Simulation summary

1. GaNTi2 MAX phase, Sb substitutional on Ga (SbGa), substitution level 1/8: r2SCAN meta-GGA lattice constant a 3.005 Å, lattice constant c 13.34 Å, mean distance from the doped site to its 12 nearest neighbours 2.909 Å, change in volume per atom 1.211 %